First-principles data

Within PBEsol+U+D3(BJ), a sheet of NpSO5 is found to have a magnetic moment per atom of 0.1 μB per atom.